(001) Zr2HfSc surface (space group Pnma, No. 62), 19.2 Å slab
functional: PET-OMAD-S (machine-learned potential)
surface energy per unit area: 1.8 J/m2

Pd2Al (space group Pnma), (001) surface, 3.9 Å film
functional: DFT (PBEsol)
surface energy per unit area: 1.9 J/m2

(11-20) In5NP3As surface (space group R3m, No. 160), 8.1 Å slab
functional: WC
remark: doubtful: it includes the strain energy of another functional's geometry
surface energy per unit area: 0.5 J/m2

Ca2HfO4 (space group Pbam), (100) surface, 8.5 Å film
functional: DFT (PBEsol)
surface energy per unit area: 1.5 J/m2

(100) CuTa surface (space group P4/nmm, No. 129), 11.1 Å slab
functional: HSE03
remark: doubtful: it includes the strain energy of another functional's geometry
surface energy per unit area: 2.3 J/m2

(010) Bi2Rh surface (space group P21/c, No. 14), 10.2 Å slab
functional: WC
remark: doubtful: it includes the strain energy of another functional's geometry
surface energy per unit area: 0.9 J/m2

(010) AgRbH2Br4 surface (space group I222, No. 23), 12.1 Å slab
functional: DFT (PBEsol)
surface energy per unit area: 0.1 J/m2

orthorhombic gersdorffite (NiAsS), (100)-oriented surface, 8.4 Å slab
functional: r2SCAN+SOC
remark: doubtful: it includes the strain energy of another functional's geometry
surface energy per unit area: 0.5 J/m2

(010) RuCa2Si2 surface (space group C2/m, No. 12), 8.5 Å slab
functional: hybrid DFT (HSE06)
remark: doubtful: it includes the strain energy of another functional's geometry
surface energy per unit area: 1.3 J/m2

(001) MnP-type RhSb surface, 6.3 Å slab
functional: vdW-DF3-opt1
remark: doubtful: it includes the strain energy of another functional's geometry
surface energy per unit area: 1.2 J/m2

(110) NiPd3PtFe5 surface (space group P4mm, No. 99), 7.5 Å slab
functional: hybrid DFT (HSE06)
remark: doubtful: it includes the strain energy of another functional's geometry
surface energy per unit area: 1.7 J/m2

(0001) Ni3Ti-type Pd3Zr surface, 16.1 Å slab
functional: DFT (PBEsol)
surface energy per unit area: 1.9 J/m2